Calculated properties

[rev-vdW-DF2] the transition state for diffusion of H into the Si/Ti-terminated TiSi(210) surface, axes b < c < a, the most weakly bound atom of an adsorbed layer of 10.3 H atoms/nm² (10 per cell), with the others left on the surface, between its most stable site on the surface and that up to 2.15 Å deep (remark: the saddle leads to a state with another adatom moved): H vibrational frequency (lower of two transverse modes, frozen lattice) = 1375 cm⁻¹, H vib. freq. (fixed host, higher of 2 modes ⊥ to path) = 1763 cm⁻¹
[r2SCAN] amorphous Ga-Zn-O with Ga:Zn = 1:5, O atom (bonded to 1 Ga and 3 Zn at 1.89 to 2.08 Å), defect-free quenched configuration #5 (remark: such values missed their lab check; a learned potential made the glass): electric quadrupole coupling constant C_Q of the O-17 nucleus = -3.06 MHz, quadrupolar asymmetry = 0.56
[ωB97X-D3(BJ)] vapor-phase exchange reaction [Rh(acac)(cod)] + SiCl4 → [Rh(cod)Cl] + SiCl3OC(CH3)(CHC(CH3)(O)), acac: acetylacetonate, cod: 1,5-cyclooctadiene: reacting Rh-O bond length in reactant 1 = 2.05 Å, Mayer bond order in reactant 1 of the Rh–O bond involved in the reaction = 0.70, Hirshfeld charge of Rh in the first reactant = 0.34 e, d(Si–Cl) of the reacting bond in the second reactant = 2.02 Å, BO_Mayer(Si–Cl) of the reacting bond in reactant 2 = 1.25, Hirshfeld partial charge on the Si atom of the second reactant = 0.34 e
[r2SCAN-D4/SMD//B3LYP-D4] reaction of H3PO4 with Sc(OH)F(H2O)–OSc(OH)2(H2O) (model compound for Sc2O3) that cleaves the Sc–O linkage in aqueous solution, explicit solvation by 3 extra H2O, etchant conc. 1 M, alternate mechanism to the lowest found, via initial addition of the new ligand to the metal (remark: this method missed its lab check; the metal has fewer neighbors than in many solids, so may react far more easily than its film; the metal may hold too few waters; ωB97M-V's barriers on metals are below measured ones; forms with a further bridge, which can be much lower, were left out): Gibbs free energy barrier at 25 °C (largest rise from the reactants or any preceding minimum) = 43.9 kJ mol⁻¹
[DD-RSH-CAM] cristobalite-like GeSe2 (I-42d), Ni interstitial (Ni_i) (remark: a lower state may be missing; this method missed its lab check on levels): ZPL (h⁺ capture at q = +1) = 1.56 eV, Franck–Condon relaxation energy on hole trapping by the +1 charge state = 0.20 eV, avg. phonon energy (h⁺ capture at q = +1) = 24 meV, lower bound to the Huang-Rhys S factor for hole capture at a centre in charge state +1 = 8.2, classical barrier for nonradiative hole capture in charge state +1 = 2.35 eV, photoluminescence peak energy for radiative recombination of a valence-band hole with the defect in charge state +1 = 1.36 eV
[HSE06] interstitial H in amorphous In-Ga-Sn-Zn oxide (In:Ga:Sn:Zn = 2:1:1:2), mean over samples (remark: a learned potential made the glass; not checked against measurements; the RPA puts such levels lower in energy; some of its traps are shallow in r2SCAN, and may ionise in a larger cell): thermodynamic (+1/-1) level measured downwards from the conduction band minimum, with the site optimized separately for each charge state = -0.72 eV
[HSE06] regular Si atom (as a self-trapping site) near the interface of amorphous HfO2 on amorphous SiO2, d = 2.9 Å from interface 1 into a-SiO2, local coordination 4 × O (remark: one site in one model; one charge is only metastable; this method missed its lab check; includes rebonding): vertical CTL (-1 → 0) referenced to the VBM of a-HfO2 = 1.92 eV, E_relax after vertical transition (-1 → 0) = 4.36 eV, ΔQ between the relaxed geometries of charge states 0 and -1 = 10.9 amu^½ Å
[HISS] an O vacancy with added S near the interface of amorphous HfO2 on amorphous InGaZn4O7, 0.2 Å into the amorphous HfO2 from interface 1 (remark: one site in one model; one charge is only metastable; the defect moves or rebonds away from this site; includes a wider rearrangement of the stack; its depth differs with its charge; the same calculation in HSE06 missed its lab check): defect level (+4/+3) above EV of a-InGaZn4O7 = 3.87 eV
[HISS] interstitial oxygen near the SiO2-on-Si0.75Ge0.25(110) interface, Si0.75Ge0.25 strained to Si, 3.3 Å from interface 1 in a-SiO2, bonded to 2 Si for q = 0 and to 2 Si for q = -2 (remark: one site in one model; its rebonding leaves an atom further out short of a bond; the same calculation in HSE06 missed its lab check): thermodynamic charge-state transition energy (0/-1) from the valence band top of Si0.75Ge0.25 = 0.56 eV
[optB88-vdW//rev-vdW-DF2] the reaction CH3CH2CH3* → CH3CH2CH2* + H* on Rh(100) (remark: the same calculation in rev-vdW-DF2 missed its lab check): activation energy from the adsorbed reactant = 0.55 eV, apparent activation energy relative to the gas-phase reactant = 0.04 eV
[rev-vdW-DF2] clean tantalum (110) surface, ordered monolayer of the sulfonic acid C10H5F17O3S (R-SO3H → RSO3* + ½ H2, R = 1H,1H,2H,2H-perfluorodecyl), 2.61 molecules per square nanometre, with 1 in the computational cell: tail gauche bond count = 0 per cell, average number of bonds between adsorbate and surface, Nb = 3 per molecule, mean molecule–substrate oxygen–tantalum bond distance = 2.24 Å
[r2SCAN with HSE06 band edges] tetragonal MgF2, Cd substituting for Mg (CdMg) (remark: may be too deep; the host's gap may be too narrow): (2−/0) CTL above the VBM = 8.78 eV, (2−/0) CTL below the CBM = 0.69 eV
[DD-RSH-CAM] monoclinic BiSbTe3 (P2/m), Sc substituting for Sb (ScSb), chemically ordered alloy: nearest-neighbour Sc–Te distance, charge state 0 = 2.95 Å, off-centre displacement of the Sc atom at charge 0 = 0.17 Å
[HSE06 on r2SCAN geometries] amorphous Ga-Zn-O with Ga:Zn = 5:1, O atom (bonded to 1 Ga and 2 Zn; 2.08 Å from the defect) at interstitial H (charge +1; as a hydroxyl; nearest metals Ga at 2.4 Å, Zn at 2.6 Å, Ga at 2.6 Å, Zn at 3.1 Å and Ga at 3.1 Å) (remark: such values missed their lab check; a learned potential made the glass; includes a lasting rearrangement of the glass): electric quadrupole coupling constant C_Q of the O-17 nucleus = 5.19 MHz
[r2SCAN+rVV10] a-BN (sp²), reaction B-N + HBr → B-Br + H-N of one molecule with one B-N bond, precursor complex for attack at the B of one BN3 unit, on a typical 1.44 Å bond whose leaving N is shared by 3 B at 110° and 119° to it (remark: the glass is a bond-switching model): B–N distance (attacked atom to leaving atom) = 1.44 Å, distance of the molecule's bromine atom from the attacked boron atom = 4.18 Å, Br(molecule)–H(transferred) distance = 1.43 Å, distance d(N–H) between the leaving and transferred atoms = 5.58 Å
[HISS] wurtzite GaN, complex formed by a vacant Ga site and Mg substituting for Ga (VGa–MgGa), total magnetic moment 0 μB for q = 0 and 1 μB for q = -1, metastable configuration at q = -1 (remark: such values missed their lab check): reorganization energy in charge state 0, from the optimized geometry of charge state -1 = 1.15 eV, Huang–Rhys factor for lattice relaxation after the charge-state change -1 → 0, evaluated in charge state 0 = 25, effective phonon frequency ħΩ for charge state 0 in the 0/-1 configuration coordinate diagram = 44 meV, reorganization energy in charge state -1, from the optimized geometry of charge state 0 = 1.12 eV, Huang–Rhys factor for lattice relaxation after the charge-state change 0 → -1, evaluated in charge state -1 = 26, effective phonon frequency ħΩ for charge state -1 in the 0/-1 configuration coordinate diagram = 40 meV
[RPBE//r2SCAN+rVV10] Si(100)-(2×1) slab fully H-capped at the dimers, one H per dimer atom, etch step (*Si)SiH3 + *Si-H → *Si-*Si + SiH4(g), where the two that stay were already bonded before the step (SiH4 leaving, with a neighbour's H; once the site has reacted with 2 H2), surface area of 1.18 nm² per cell (remark: not checked against measurements; the atom is taken from another neighbour than the equation's): reaction energy to the separated products, at the best site found = 0.73 eV
[rev-vdW-DF2//r2SCAN+rVV10] a-Ta2O5 with 4.7 OH/nm², reaction O-Ta(NMe2)4* + H2O → O-Ta(NMe2)3(OH)* + HNMe2 (co-reactant's ligand exchange; following O-H* + Ta(NMe2)5 → O-Ta(NMe2)4* + HNMe2; the grafted Ta is bonded to one O and one OH of the surface), A = 1.27 nm² per surface cell (remark: not checked against measurements; one patch of a glass that a learned potential made): ΔE_ads before reaction (negative if bound) = -0.07 eV, energy change on going from the separated reactants to the separated products = 0.06 eV, E(separated products, best site found) − E(separated reactants) = -0.80 eV, product-complex energy relative to the separated reactants (products adsorbed, not yet desorbed) = -0.75 eV, energy needed to release the adsorbed product into the gas phase = 0.81 eV
[DD-PBE0 on HSE06 geometries] monoclinic HfO2 (P2_1/c), complex formed by Y substituting for Hf and Ti substituting for Hf (YHf–TiHf), charge 0, spin 1/2, about C1 symmetry, nucleus: O with 3 Hf at 2.16 to 2.19 Å and 1 O at 2.26 Å, with the most spin (remark: a lower, rearranged state exists): ¹⁷O hyperfine coupling (Axx + Ayy + Azz)/3 = -53.9 MHz, ¹⁷O anisotropic hfi parameter (A∥ − a)/2 = -103 MHz, ¹⁷O quadrupolar coupling constant CQ = -10.5 MHz, Voronoi spin population of the atom = 0.648 electrons
[r2SCAN] hexagonal TaN (P-62m), ε structure, shear loading along [0001] on (01-10), remaining stress components relaxed to zero (remark: past the first instability in r2SCAN): deformation energy (21% strain in shear) = 271.2 meV atom⁻¹, deformation energy (24.5% strain in shear) = 348.9 meV atom⁻¹, deformation energy (28% strain in shear) = 426.6 meV atom⁻¹, deformation energy (31.5% strain in shear) = 501.6 meV atom⁻¹
[HSE06 on r2SCAN+rVV10 geometries] polar orthorhombic (Pca21) Hf0.5Zr0.5O2 with Ga on 12.5% of the cation sites and compensating vacancies on 3.12% of the O sites, clamped to the polar phase's (111) plane at 0% biaxial strain, in its own lowest orientation, one quasi-random Hf14Zr14Ga4O62 cell (remark: not checked against measurements): calculated electronic band gap (counting any defect levels) = 5.4 eV
[r2SCAN] wurtzite AlN (P6_3mc), complex formed by Si substituting for Al and O substituting for N (SiAl–ON), charge 0, Cs symmetry, atom: the defect's O, with 3 Al as neighbours: Einstein frequency along the stiffest axis (all other atoms fixed) = 663 cm⁻¹, single-atom vibrational frequency along the axis of intermediate stiffness with all other atoms frozen = 618 cm⁻¹, ν̃_E (softest axis, all other atoms fixed) = 386 cm⁻¹
[harmonic transition-state theory on RPBE//rev-vdW-DF2] the reaction CH3CH2I* → CH2CH2I* + H* on Ir(111) precovered with 1.9 hfac per nm², 1.61 nm² cell, hfac: hexafluoroacetylacetonate (remark: any barrier to entering the layer is left out): log10(reaction probability per collision from the gas) at 300 °C, site blocking by the layer ignored = -15.1
[HISS] bixbyite In2O3, Ir substituting for In (IrIn), In site with 6 O ligands, mean bond length 2.18 Å, net spin moment 3 μB when the charge is +3 and 2 μB when it is +2 (remark: the carrier changes its orbital on the way; the host also self-traps holes; such barriers missed their lab check, and real ones can be far lower): classical hole-capture energy barrier from the crossing of the configuration-coordinate curves, initial charge +2 = 0.03 eV, non-radiative hole-capture barrier by Marcus theory, starting from charge state +2 = 0.03 eV
[HSE06 (relaxed in HSE06)] molecular O2 interstitial defect in amorphous GaZnO (Ga/Zn = 1/1), located by a void, where at net charge 0 it sits as triplet molecular O2, one end forming a 2.33 Å Zn–O bond and the other O free of metal bonds (remark: a learned potential made the glass; not checked against measurements, and a related check on crystals missed; one site in one model; includes a lasting rearrangement of the glass): (2−/0) CTL below the CBM = 1.11 eV, (2−/1−) CTL below the CBM = 0.83 eV
[r2SCAN on r2SCAN+rVV10 geometries] p(2×1)-O/W(110) (0.5 ML, threefold hollow), surface W atom (bonded to O and 10 W, and to Cl and Mo of the adsorbate; 1.0 Å below the adsorbate-free surface's top heavy atom) beside reacted MoO2Cl2 (split into ClMoO2 (on W) and Cl (on W)), adsorbate coverage of 0.88 per nm² (remark: other products may be lower): Bader charge on W in the ground state = 0.55 e, Bader charge of W with the core hole (hole charge included) = -0.02 e
[HSE06] substitutional phosphorus on the carbon site in the vicinity of the polar-face 4H-SiC/SiO2 interface, 3.8 Å inside 4H-SiC from interface 1, SiO2/4H-SiC on the (0001) Si face (remark: one site in one model; shallow levels aren't counted): energetically favored charge state across the whole 4H-SiC bandgap = 1 e
[HSE06 on r2SCAN+rVV10 geometries] antipolar Pbca polymorph of HfO2 containing 3.12% aluminum in its cation sublattice and 1.56% hydrogen in its anion sublattice, relaxed lattice parameters and positions (zero stress), one Hf31AlO63H SQS, no configurational averaging (remark: not checked against measurements): calculated electronic band gap (counting any defect levels) = 5.9 eV
[r2SCAN+rVV10] polar orthorhombic (Pca21) Hf0.5Zr0.5O2 with Tb on 18.8% of the cation sites and compensating vacancies on 4.69% of the O sites, stress-free, one quasi-random Hf13Zr13Tb6O61 cell (remark: the polar phase is strongly distorted; a more distorted form of the stress-free polar phase is lower): average volume per cation = 34.65 Å³, mean anion polar displacement (fluorite reference) = 0.185 Å
[PBEsol on r2SCAN geometries] NbSi2 (P6222), Li migration by the vacancy mechanism, on Si's site, paired with a vacancy of Si (remark: not checked against measurements; activation energies built on it missed their lab check): migration energy along [001] = 0.80 eV, upper limit on the migration energy for diffusion in all three dimensions = 1.34 eV, highest saddle-point energy for solute jumps, relative to the most stable solute–vacancy pair = 0.17 eV
[HSE06] diamond (C), substitutional Zn (ZnC), total magnetic moment 1 μB for q = -1 and 0 μB for q = -2 (remark: such values missed their lab check): reorganization energy in charge state -1, from the optimized geometry of charge state -2 = 0.15 eV, Huang–Rhys factor for lattice relaxation after the charge-state change -2 → -1, evaluated in charge state -1 = 2.6, effective phonon frequency ħΩ for charge state -1 in the -1/-2 configuration coordinate diagram = 59 meV, reorganization energy in charge state -2, from the optimized geometry of charge state -1 = 0.16 eV, Huang–Rhys factor for lattice relaxation after the charge-state change -1 → -2, evaluated in charge state -2 = 2.5, effective phonon frequency ħΩ for charge state -2 in the -1/-2 configuration coordinate diagram = 62 meV
[r2SCAN] orthorhombic Ta3N5 (Cmcm), Li substituting for Ta (LiTa), Wyckoff 4c, CN = 6 (N), d_avg = 2.08 Å: no. of unpaired e⁻ (charge +2) = 0.0, no. of unpaired e⁻ (charge +1) = 1, no. of unpaired e⁻ (charge -4) = 0.0, μ_Li in the PAW sphere at defect charge state q = +1 = 0.00 Bohr magnetons